First-principles data

Q: What does optB88-vdW on rev-vdW-DF2 geometries give for an ordered monolayer of the alkyne C14H26 (R-C≡CH → RCC* + ½ H2, R = dodecyl) on bare Al(111) (4.15 molecules per nm², 2 per cell) (remark: not checked against measurements; noisy by about 0.05 eV)?
A: The work function of the bare surface is 4.21 eV.

Task: estimate the TASK result for substitutional aluminum (Al_Ga) near the interface in an amorphous Al2O3-on-InGaZnO4 stack, both layers amorphous (2.2 Å from interface 1 in a-InGaZnO4, coordinated by 5 O) (remark: one site in one model; shallow levels aren't counted; includes a wider rearrangement of the stack).
Answer: preferred charge state for a Fermi level at the valence band top of amorphous InGaZnO4 2 e and q(E_F = E_CBM), a-InGaZnO4 0.00 e

Task: estimate the r2SCAN result for Pca2₁ ZrO2 with Ba on 3.12% and Mo on 3.12% of the cation sites (zero external stress, one Zr30BaMoO64 SQS supercell, one domain, index 1 for the long axis and 3 for the polar axis, pointing along P relative to fluorite) (remark: not checked against measurements; uncertain, as one strain is very soft).
Answer: d33 -4.1 pm/V, d31 -15.8 pm/V, d32 -1.7 pm/V, d15 -8.7 pm/V and d24 10.1 pm/V

Q: What does HSE06 give for the nitrogen-tantalum pair (N_O–Ta_Zr) in m-ZrO2 (minimum-energy configuration at every charge state) (remark: not checked against measurements)?
A: The relaxation volume in charge state 0 is -2.9 Å^3, the formation energy sensitivity to equibiaxial tensile strain in the (001) plane for the defect with charge 0, ∂E_form/∂ε is 66 meV/% and the strain coefficient of the formation energy for uniaxial stress along [100], tension positive, charge state q = 0 is 17 meV/%.

Task: estimate the HSE06 result for a near-interface O vacancy complexed with 2 H atoms at a-Al2O3/β-Ga2O3(-201) (3.3 Å inside β-phase Ga2O3 from interface #1) (remark: one site in one model; includes a wider rearrangement of the stack; its depth differs with its charge; not checked against measurements).
Answer: binding energy against dissociation into 2 free H atoms (positive = bound), with charge +2 conserved 5.81 eV and binding energy (positive if bound) relative to 2 free H atoms (Fermi level at mid-gap of β-Ga2O3) 5.81 eV

Task: estimate the DD-PBE0 on HSE06 geometries result for yttrium substituting for tin (Y_Sn) in rutile SnO2 [P4_2/mnm] (charge +1, spin 1, about C2v symmetry, nucleus: Y with 6 O at 2.12 to 2.40 Å, part of the defect, 2.4 Å from the atom with the most spin).
Answer: site spin magnetisation (Voronoi-cell integration) -0.011 electrons

Q: What does rev-vdW-DF2 give for an antiparallel bilayer of CdI2-type ZnBr2 on HfSe2 sliding from AbC AcB to AbC BaC stacking (registry given bottom first, anions in caps, strained to a shared lattice constant a) (remark: not checked against measurements)?
A: The lattice constant is 3.738 angstrom, the change in the potential step ΔV = V(vacuum above) − V(vacuum below) is -70.8 mV and the switchable 2D polarization (half the absolute change in out-of-plane dipole moment per unit area) is 0.313 pC/m.

Q: What does r2SCAN + one-dimensional multiphonon theory with HSE06 coupling give for the gallium-vacancy pair (Ga_Al–V_N) in wurtzite AlN [P6_3mc] (net spin moment: 0 μB for charge -1, 1 μB for charge -2, metastable defect configuration for charge -1) (remark: a lower electronic state was found; other routes probably dominate; such values missed their lab check badly, and real capture can be far faster)?
A: The direct multiphonon electron capture cross-section at 300 K, charge state -1 is 2.5e-20 cm².

Q: What does B3LYP-D4/C-PCM give for the aqueous Si(SiH3)3–Cl + F⁻ reaction (Si–Cl scission, cluster model of Si after halogen etching) (+1 explicit H2O, [etchant] = 1 M, associative route) (remark: this method missed its lab check; rough, as its top isn't a saddle; with so few waters the barrier may be far off)?
A: The Gibbs free energy increase at 25 °C between the two points that define the ωB97M-V barrier is 31.0 kJ/mol.

Task: estimate the r2SCAN result for an O atom (bonded to 3 In and 1 Zn at 2.09 to 2.15 Å) in amorphous In-Ga-Zn oxide (In:Ga:Zn = 1:1:2) (defect-free, quenched sample 8) (remark: such values missed their lab check; a learned potential made the glass).
Answer: ¹⁷O quadrupolar coupling constant C_Q 2.73 MHz and asymmetry parameter of the nuclear quadrupole interaction 0.15

Q: What does r2SCAN+rVV10 give for the band of the In-O stretch of OH bonded to In and Zn (mixed with the Al-O stretch of O bonded to Al, Ga and In; Ga-O stretch of O bonded to Al, Ga and In; 2 modes per cell) at the reacting site after the step O-H* + O-AlMe2* → (O)2AlMe* + CH4 (earlier: AlMe3 monomer binds at O-H and loses Me as CH4) on a-InGaZnO4 (6.9 OH/nm²) (computational cell 1.2 nm² in area) (remark: such values missed their lab check in r2SCAN+rVV10; one small patch, and a learned potential made the glass; noisy force constants; the product may have lower forms)?
A: The lowest harmonic frequency in the band is 464 1/cm, the highest harmonic normal-mode frequency within the band is 477 1/cm, the harmonic IR band position for out-of-plane polarization is 468 1/cm and the infrared absorption wavenumber (harmonic approx., in-plane field) is 473 1/cm.

Q: What does ωB97X-D3(BJ) give for the gas-phase ligand-exchange TS for TaH2I3 + SiH4 → TaH3I2 + SiH3I (on the singlet potential energy surface)?
A: The d(Si–I) of the forming bond is 2.66 angstrom and the forming-bond Si-I Mayer BO is 0.72.

Task: estimate the HSE06 on r2SCAN geometries result for the recoil ejection of H2O from the surface of rearranged form of amorphous HfO2 with F, then modified (added HF: 1.7 per nm²) (1.19 nm² cell, 0 K, initial velocity along the outward normal given to the whole H2O unit, which is anchored by 1 O-Hf bond and whose O sits 0.58 Å below the top atom) (remark: not checked against measurements; a learned potential made the glass).
Answer: rigid separation energy of neutral H2O from the surface (no atoms relaxed) 1.63 eV

Q: What does binary-encounter-Bethe (BEB) theory on G0W0 levels//ωB97X-D3(BJ) give for gaseous SiMe3(iBu) (name: isobutyltrimethylsilane) (remark: not checked against measurements)?
A: The electron impact energy at maximum σ_ion is 70 eV.

Task: estimate the PBEsol result for Ti diffusion along the Σ7 (321)[-111] symmetric tilt grain boundary in fcc Rh (remark: the same calculation in r2SCAN missed its lab check).
Answer: total activation energy for diffusion along [-111] 1.98 eV, total activation energy for diffusion along [1-45] 2.10 eV, activation energy in the easiest direction minus the bulk value -2.09 eV and minimum Q_gb plus segregation energy, relative to lattice diffusion -2.17 eV

Q: What does HSE06 at r2SCAN's lattice give for the silicon-oxygen pair (Si_Ga–O_i) in monoclinic Ga2O3 (charge state -1, 4-fold coordinated Ga site, C1 symmetry) (remark: the structure may be metastable in r2SCAN)?
A: The interatomic distance d_Si–O from the defect Si, averaged over 4 adjacent O atoms is 1.717 angstrom and the shortest O–Si bond length at the defect is 1.691 angstrom.

Q: What does PBEsol give for perovskite SrZrO3 with 1 Bi and 1 Na both substituting for Sr per 8 formula units (minimum-energy configuration among those sampled, fully optimized, P1 symmetry, a ≤ b ≤ c in pseudocubic notation) (remark: the same calculation in r2SCAN+rVV10 missed its lab check; functionals give different space groups; the cell is polar, so this may be a frozen ferroelectric's response)?
A: The soft-mode frequency ω_s in the a direction is 42 1/cm, the b-axis soft-mode frequency is 51 1/cm, the frequency of the c-polarised soft phonon is 42 1/cm, the Δε_soft/ε_ion along a is 0.14, the relative contribution of the soft mode to the lattice dielectric constant along b is 0.16 and the c-axis soft-mode contribution normalized to the c-axis ionic dielectric constant is 0.33.

Q: What does HSE06 ΔSCF on r2SCAN geometries give for rhenium substituting for silicon (Re_Si) in 4H-SiC [P6_3mc] (4H polytype, charge -1, on the Si site with 4 C at 1.89 to 1.90 Å, atom: C with 3 Si at 1.86 Å and 1 Re at 2.03 Å, 2.0 Å from the defect) (remark: such values missed their lab check)?
A: The ΔE_B(C 1s) relative to the same site in the perfect lattice is -0.76 eV and the C 1s core-level binding energy shift relative to the average over C sites in the perfect crystal is -0.74 eV.

Task: estimate the r2SCAN result for an O atom (bonded to 2 In and 1 Zn; 2.95 Å from the defect) at interstitial H (charge -1; as H on metal; nearest metals Zn at 1.7 Å, In at 1.8 Å, Zn at 2.7 Å, Zn at 2.8 Å and Zn at 3.0 Å) in non-crystalline In–Ga–Zn oxide with [In]:[Ga]:[Zn] = 2:1:3 (remark: such values missed their lab check; a learned potential made the glass; usually not the lowest form at this charge; includes a lasting rearrangement of the glass).
Answer: ¹⁷O quadrupolar coupling constant C_Q 4.26 MHz and asymmetry parameter of the nuclear quadrupole interaction 0.60

Task: estimate the r2SCAN result for a Ga atom (bonded to 4 O; to 5 O without the defect; 2.52 Å from the defect) at an O vacancy holding one H (charge +1; as H on metal; the missing O was bonded to 1 In and 2 Ga; nearest metals Ga at 1.9 Å, In at 2.3 Å, Ga at 2.5 Å, Ga at 2.8 Å and Ga at 3.5 Å) in amorphous ternary oxide containing indium and gallium in a mole ratio of 1 to 2 (remark: not checked against measurements; a learned potential made the glass; without the cell's charged background, about 0.2 eV higher per unit of positive charge; with the core hole its sign may differ).
Answer: initial-state Ga 1s core-level shift (CLS) from the mean Ga binding energy in the defect-free film 0.40 eV and initial-state ΔBE(Ga 1s) vs. the same atom without the defect 0.54 eV

Q: What does r2SCAN give for vacancy-mediated gallium diffusion in Ni3Si [Pm-3m] (Ni sublattice, paired with V_Ni, rich limits at the elemental references or the onset of spontaneous vacancy formation, other compounds not considered) (remark: this method missed its lab check; an upper bound; diffusion in real samples may be far faster)?
A: The Q with thermal equilibrium vacancies (Ni-rich limit) is 2.46 eV and the Q with thermal equilibrium vacancies (Si-rich limit) is 1.88 eV.

Q: What does r2SCAN give for a Ga atom (bonded to 4 O; 2.97 Å from the defect) at interstitial H (charge -1; as H on metal; nearest metals In at 1.7 Å, Ga at 2.3 Å, Ga at 2.7 Å, Ga at 2.9 Å and Ga at 3.0 Å) in amorphous ternary oxide containing indium and gallium in a mole ratio of 1 to 5 (remark: not checked against measurements; a learned potential made the glass; usually not the lowest form at this charge; includes a lasting rearrangement of the glass; without the cell's charged background, about 0.2 eV higher per unit of positive charge; with the core hole its sign may differ)?
A: The initial-state Ga 1s core-level shift (CLS) from the mean Ga binding energy in the defect-free film is -0.05 eV and the initial-state ΔBE(Ga 1s) vs. the same atom without the defect is -0.21 eV.

Q: What does rev-vdW-DF2 give for the band of the symmetric Mo-Cl stretch of Cl bonded to Mo (one mode per cell) at the reacting site after the step O-H* + O-MoOCl3* → (O)2MoOCl2* + HCl (earlier: MoOCl4 binds at O-H and loses Cl as HCl) on a-SiO2 (4.1 OH/nm²) (computational cell 1.5 nm² in area) (remark: such values missed their lab check in r2SCAN+rVV10; one small patch, and a learned potential made the glass; the product may have lower forms; less sure, as it couples to atoms that were held)?
A: The harmonic normal-mode frequency is 384 1/cm.

Task: estimate the rev-vdW-DF2//r2SCAN+rVV10 result for the etch step (*N)2SiF2 + HF(g) + HF(g) → (*N)SiF3 + *NH + HF(g) (HF breaking the Si-N back bond, with a second HF as the proton's relay; once the site has reacted with 1 HF; the site also has a dative bond to *NH2) on β-Si3N4(0001) with 6.0 NH2 and 6.0 NH per nm² (1.50 nm² cell) (remark: not checked against measurements; a better way to the gas may need less).
Answer: ΔE_des of the gaseous product 0.48 eV